MACE-MPA-0 (machine-learned potential) gives TiCdTlCsO4 (space group I-4, #82) (remark: doubtful: the cell and its end members may not have kept one structure) a mixing energy relative to Cs2CdTiO4 and Tl2CdTiO4 in the I-4 structure of 9.279 meV atom⁻¹.